First-principles data

At the MS-PBEl level, the neutral V_B defect in Hf₂BTe (R3̄m) (28-atom cell) shows a density of states N(E) averaged over approximately E_F ± 0.4 eV of 0.414 states/eV per atom.
According to PBEsol, a neutral Zn vacancy in Ni5ZnAl2 (Cmmm) (32-atom cell) has a density of states N(E) averaged over approximately E_F ± 0.4 eV of 0.642 states/eV per atom.
When V2O3 (R-3c) is measured, the ordered moment is 1.2 μB (for V). At the PBEsol level, corundum-type vanadium sesquioxide shows a density of states N(E) averaged over approximately E_F ± 0.4 eV of 0.518 states/eV per atom, a spin polarisation near the Fermi level of 23.02 % and a maximum local spin moment of 1.013 μB.
At the HISS level, GaCo₂Ir (F4̄3m) shows a density of states N(E) averaged over approximately E_F ± 0.4 eV of 0.320 states/eV per atom, a spin polarisation near the Fermi level of -33.03 % and a maximum local spin moment of 2.162 μB.
At the PBEsol level, the Hf_V defect in AuFe₄V (F4̄3m) (1 in 4) (remark: doubtful) shows a density of states N(E) averaged over approximately E_F ± 0.4 eV of 0.836 states/eV per atom, a spin polarisation near the Fermi level of -14.62 %, a cell spin magnetic moment of 24.42 μB and a maximum local spin moment of 1.805 μB.
According to vdW-DF, WMoNb₂S₆Se₂ (P1) has a density of states N(E) averaged over approximately E_F ± 0.4 eV of 0.484 states/eV per atom.
At the TM level, the neutral V_Ti defect in PdMoTiZr (F4̄3m) (32-atom cell) shows a density of states N(E) averaged over approximately E_F ± 0.4 eV of 0.718 states/eV per atom.
According to optB88-vdW, HfPt2NiSi4 (Pm) has a density of states N(E) averaged over approximately E_F ± 0.4 eV of 0.357 states/eV per atom.
At the r2SCAN+D3(BJ) level, the neutral V_Ag defect (next to 8 Ag, 2 Mg and 4 Y) in Ag₅Y₂Mg (I4/mmm) (32-atom cell) shows a density of states N(E) averaged over approximately E_F ± 0.4 eV of 0.510 states/eV per atom.
According to AM05, Y₃GeTe₂ (C2/m) has a density of states N(E) averaged over approximately E_F ± 0.4 eV of 0.344 states/eV per atom.
At the r2SCAN level, the neutral Ge_Ga defect (5-fold site) in Ga₃CuBa₂Ge₄ (P4̄m2) (30-atom cell) shows a density of states N(E) averaged over approximately E_F ± 0.4 eV of 0.299 states/eV per atom.
According to r2SCAN, the Sc_Pt defect in L12 Pt₃Ti (16.7% Sc) has a density of states N(E) averaged over approximately E_F ± 0.4 eV of 0.824 states/eV per atom.